* BrTe [C2/m, no. 12]: optB86b-vdW binding energy E_b between chains 294 meV/Å, E_chain − E_bulk per unit length (free chain vs. most stable solid) 308 meV/Å